compound  symmetry  system  theory  remark  result
KNaLaNbO5  P4/nmm  (100)-oriented surface, 5.8 Å thick film  r²SCAN  -  electron affinity 1.84 eV
Ga2AlN3  Pm  neutral vacancy on the gallium sublattice (site 1 of 4), 48-atom host supercell  r²SCAN  -  net spin moment of the cell 3 μB; largest spin moment on one atom 0.583 μB
YScAuAg  F-43m  (110)-oriented surface, 9.8 Å thick film  HISS  doubtful: it includes the strain energy of another functional's geometry  surface energy 1.09 J/m2
cubic V4GaSe8  -  (001)-oriented surface, 5.0 Å thick film  PBEsol  -  surface energy 0.38 J/m2